compound & system & theory & remark & result \\
\hline
HfS$_{2}$-supported HfSSe layer (S-Hf-Se bottom to top) in the registry halfway between AbC AbC and AbC BcA & stacking notation starts at the bottom, capitals mark anions, common in-plane lattice imposed on the layers & optB86b-vdW & not checked against measurements & electrostatic potential step Δφ across the slab (vacuum above minus below) 4.8 mV \\
bond-switch-generated a-SiO$_{2}$ of normal density & one HF molecule, most stable site in a single supercell, center 2.6 Å from the nearest unperturbed host atom, shortest guest–host distance d(H–O) = 1.66 Å & rev-vdW-DF2 on r2SCAN+rVV10 geometries & not checked against measurements; the glass is a bond-switching model & binding energy of the dissolved species in the host (free gas as zero, negative if bound) -0.51 eV \\